DFT results

We ran harmonic transition-state theory on RPBE//rev-vdW-DF2 on Al–ligand bond cleavage on Al-terminated Al3Ti(110) (Al(N(CH3)2)Cl* → AlCl* + N(CH3)2*) and found that its log10 of the forward rate constant in s⁻¹ (200 °C) is 4.0, its log10 of the forward rate constant in s⁻¹ (300 °C) is 5.7, its log10 of the forward rate constant in s⁻¹ (400 °C) is 6.8 and its log10 of the backward rate constant in s⁻¹ (300 °C, per site at unit coverages) is 8.5. We ran B2GP-PLYP-D3(BJ)//ωB97X-D3(BJ) on the gas-phase dissociative ionization e⁻ + AlF3(OMe2) → AlF2(OMe2) + F⁺ + 2 e⁻ (remark: not checked against measurements) and found that its thermochemical threshold energy at 0 K is 24.47 eV. We ran HSE06 on an Ag atom occupying an Al lattice site (Ag_Al) in wurtzite AlN [#186] (ground-state configuration in each charge state) (remark: not checked against measurements) and found that its relaxation volume (charge 0) is 8.7 Å³, its slope of the formation energy with tensile biaxial strain in the (001) plane (charge 0) is -194 meV/%, its slope of the formation energy with tensile strain under uniaxial stress along [100] (charge 0, minimum over orientations) is -108 meV/% and its slope of the formation energy with tensile strain under uniaxial stress along [100] (charge 0, maximum over orientations) is -39 meV/%. We ran LAK on r2SCAN geometries on an O atom (bonded to 1 In and 3 Zn at 1.95 to 2.42 Å) in amorphous InZnO_x (In/Zn = 1/1) (quenched structure 4, no defects) (remark: such values missed their lab check; a learned potential made the glass; the sign means little, as η is near 1) and found that its quadrupole coupling C_Q of ¹⁷O is 3.67 MHz.